DFT results

[GGA-PBEsol] Al₃AsGaN₃ in Amm2, no. 38: formation energy per atom = -0.74 eV atom⁻¹